Simulation summary

* O vacancy near the interface of amorphous Al2O3 on bixbyite In2O3(001), 2.4 Å into the bixbyite In2O3 from interface 1, at a site bonded to 4 In: HSE06 (remark: one site in one model; one charge is only metastable; this method missed its lab check; includes rebonding) offset ΔQ of the potential energy minima in the configuration coordinate diagram, +2/0 11.5 amu^½ Å
* Si3Ge (P-4m2) with Sb on 0.694% of the Si sites (2.5×10²⁰ cm⁻³), ordered alloy, periodic array of neutral dopants, site beside 2 Si and 2 Ge, at the undoped r2SCAN lattice, site symmetry mm2, no spin-orbit coupling: r2SCAN (remark: the same calculation in HSE06 missed its lab check; another form is close in energy, and other methods may prefer it) m*_opt (undoped host, rigid bands, same electron concentration) 0.435 m0, bare plasma energy for the same number of electrons in the rigid bands of the undoped host 0.892 eV